When one impact of a neutral 5 eV Cl atom on surface obtained by adding 13.5 F atoms per nm² to pristine Si(100) with tilted dimers in p(2×2) order (θ = 0°, aim point 0.1 Å from the topmost Si atom, impact parameters 1.30 Å to F at 0.8 Å above the top and 1.50 Å to F at 0.6 Å above the top, T = 0 K, at peak force on the projectile) is calculated with r²SCAN molecular dynamics (remark: one trajectory, not a mean), the force acting on the projectile is 13.8 eV/Å, the distance between the projectile and the nearest Si atom is 1.74 angstrom, the depth of the incident particle beneath the highest host atom (negative when above) is -1.86 angstrom and the instantaneous projectile kinetic energy is 0.67 eV.
We ran r²SCAN molecular dynamics on one impact of a neutral 5 eV Cl atom on substrate-free graphene (incident along the normal, aimed at a point 0.1 Å from the highest C atom, on a line that passes 0.10 Å from C at the top and 1.36 Å from C at the top, slab at 0 K, at the moment of the greatest force on the projectile) (remark: one trajectory, not a mean) and found that its force acting on the projectile is 17.1 eV/Å, its distance between the projectile and the nearest C atom is 1.48 angstrom, its depth of the incident particle beneath the highest host atom (negative when above) is -1.56 angstrom and its instantaneous projectile kinetic energy is 1.25 eV.